DFT results

Formula, Symmetry, System, Method, Atomic volume [Å³ per atom]
PtCoNi, No. 156, -, EAM (force field), 12.4
Sc3In3SnSe8, R-3m, -, PET-MAD-S 1.6 (machine-learned potential), 27.1
MnCo2Pb, Fm-3m, +1.5% uniaxial strain along [001], MS-B86bl, 14.0
Hf2MnTe4, C2/m, -, r²SCAN, 26.7